Calculated properties

Compound; Space group; Functional; Energy of the FM state above the lowest magnetic order (collinear or noncollinear) [meV per magnetic atom]
WCu₃O₆; Pa3̄; r²SCAN+U; 22
CoFe₂WP₂; Pmn2₁; r²SCAN; 0.0
Ca4Y2Mn3Al9; P-3m1; r²SCAN; 136